formula	space group	functional	remark	formation energy [eV/atom]	measured
CaLaAuCu	F-43m	DFT (r2SCAN)	-	-0.48	-
Y3SbTe2	P-3m1	DFT (LDA)	-	-1.42	-
W7Ru	C2/m	DFT-PBEsol	-	0.08	-
ordered Ga0.4Al0.6As0.8Sb0.2	R3m	PET-OMat-S (machine-learned potential)	-	-0.33	-
ordered In0.25Al0.75Bi	P3m1	DFT-PBEsol	-	0.11	-
ZrN	P-62m	RPA@r2SCAN	-	-1.50	ZrN (Fm-3m): formation enthalpy = -87 kcal/mol (298 K)
Mg6Se5S	P-62m	PET-OMAD-S (machine-learned potential)	-	-1.29	-
Mg2BiS	R-3m	hybrid DFT (HSE06)	-	-0.83	-
Al3Sn	Pm-3m	hybrid DFT (HSE06)	doubtful: it includes the strain energy of another functional's geometry	0.19	-
MoRuAl	I4mm	hybrid DFT (HSE06)	doubtful: it includes the strain energy of another functional's geometry	-0.45	-
Zr8Pd	I4/mmm	BLYP	doubtful: it includes the strain energy of another functional's geometry	-0.09	-
Sr4Ir4AlSnSi2	I4mm	hybrid DFT (HSE06)	-	-0.71	-